Calculated properties

atomic I overlayer on the Co-Si co-terminated (100) face of CoSi, supercell area of 1.17 nm²; RPBE//rev-vdW-DF2 (remark: not checked against measurements); adlayer formation energy per adsorbate at 6.0/nm², with gas-phase I2 as the reference state -0.88 eV; adlayer formation energy per adsorbate at 6.8/nm², with gas-phase I2 as the reference state -0.71 eV; adlayer formation energy per adsorbate at 8.5/nm², with gas-phase I2 as the reference state -0.42 eV
Hf1 O2 (Pca2₁, No. 29), Hf vacancy defect (Vac(Hf)), spin magnetic moments of 1 and 0 μB in charge states -3 and -4, respectively, metastable in charge state -4; HSE06 (remark: one charge is never the lowest (negative U); such energies were too low in their lab check); photon energy of vertical emission on electron capture at charge -3, if radiative 2.49 eV; vertical optical transition energy for electron ionization at q = -4 5.55 eV; E_em^vert (h⁺ capture, initial q = -4) 0.54 eV; vertical valence-band-to-defect transition energy, initial charge -3 3.60 eV
beta-Si₃N₄, complex formed by a Mg-on-Si substitution and a N vacancy defect (Mg(Si)–Vac(N)), q = -1, N site (3 × Si, 1.73 Å); r2SCAN (remark: such values missed their lab check); N 1s E_B(defective) − E_B(pristine) in the initial-state picture for an atom 3.6 Å from the defect centre -0.21 eV
α-quartz SiO2 (P3221), Na on Si's site; r2SCAN; Q_Bader(Na), q = +3 0.89 e; Q_Bader(Na), q = +1 0.90 e; Q_Bader(Na), q = 0 0.89 e; Q_Bader(Na), q = -1 0.88 e; Q_Bader(Na), q = -3 0.86 e